First-principles data

[DFT (r2SCAN)] amorphous InGaZnO4 quenched at 3 K/ps, O atom (bonded to 2 In and 2 Zn; 3.24 Å from the defect) at interstitial H (charge +1; as a hydroxyl; nearest metals Ga at 2.5 Å, Zn at 2.7 Å, Zn at 2.7 Å, In at 2.8 Å and Zn at 2.8 Å) (remark: such values missed their lab check; a learned potential made the glass; the sign means little, as η is near 1): ¹⁷O QCC (C_Q) = 1.31 MHz, quadrupole asymmetry parameter η = 0.93